{"compound": "bare Mo(110)", "system": "C atom (bonded to H, 2 C and Mo; one of 4 alike) of intact adsorbed Mo(C6H6)2, coverage 0.89 per nm²", "method": "PBEsol ΔSCF on r²SCAN+rVV10 geometries", "remark": "its lab check passed, but had no case like this; partly dissociated, with a bond stretched by over 18%", "core-level C 1s binding energy (from the Fermi level, calibrated to one measured line) [eV]": 284.14}
{"compound": "fluorinated m-HfO₂(1̄11) slab with 18.3 F atoms per nm² of surface", "system": "C atom (bonded to 2 H, O and C; C-O 1.47 Å, C-C 1.50 Å; one of 3 alike) of intact adsorbed Si(OEt)4, adsorbed at an areal density of 0.76/nm²", "method": "PBEsol ΔSCF on r²SCAN+rVV10 geometries", "remark": "its lab check passed, but had no case like this; the surface is metastable, as it has a lower form; a bond of the surface opens", "core-level C 1s binding energy (from the vacuum level of the adsorbate-free surface, calibrated to one measured line) [eV]": 293.37}
{"compound": "bare W(110) surface", "system": "C atom (bonded to H, 2 C and Ru; C-C 1.44 to 1.51 Å, C-Ru 2.15 Å; one of 2 alike) of intact adsorbed (benzene)(1,3-cyclohexadiene)ruthenium, adsorbed at an areal density of 0.88/nm²", "method": "RPBE ΔSCF on r²SCAN+rVV10 geometries", "remark": "its lab check passed, but had no case like this; partly dissociated, with a bond stretched by over 18%", "core-level C 1s binding energy (from the Fermi level, calibrated to one measured line) [eV]": 283.87}
{"compound": "surface-hydroxylated anatase TiO₂(001) (4.7 OH_t/nm²)", "system": "C atom (in C4H10AlO; bonded to 3 H and Al) of the adsorbed product of the step O-H* + AlMe2(OiPr) → O-AlMe(OiPr)* + CH4, adsorbed at an areal density of 0.78/nm²", "method": "HSE06 ΔSCF on r²SCAN+rVV10 geometries", "remark": "its lab check passed, but had no case like this; the real surface's full reconstruction is left out; the product may have lower forms", "core-level C 1s binding energy (from the vacuum level of the adsorbate-free surface, calibrated to one measured line) [eV]": 288.67}